DFT results

crystal & space group & method & compression modulus [GPa] \\
\hline
Cd2HgSe3 & P3m1 & PET-OMat-S (machine-learned potential) & 43 \\
CdMg$_3$O$_4$ & P$\bar{4}$3m & MACE-MPA-0 (machine-learned potential) & 94 \\
P$_4$Se$_5$S & Cm & PBE+D3(BJ) & 30 \\
ZrHfSi$_2$SeS & Imm2 & GGA-PBEsol & 121 \\